DFT results

Formula & Space group & System & Method & Smallest principal electron effective mass (HSE06) [m₀] & Largest principal electron effective mass (HSE06) [m₀] & Assured electron density-of-states effective mass (HSE06) [m₀] & Electron complexity factor (HSE06) & Assured n-type complexity factor calculated with the HSE06 hybrid functional & Smallest HSE06 direct gap between the first and second conduction bands near the band edge [eV] \\
\hline
MgHg$_{2}$ZnS$_{4}$ & No. 31 & carriers: electrons & HSE06 & 0.17 & 0.19 & 0.18 & 0.9 & 0.9 & 1.17 \\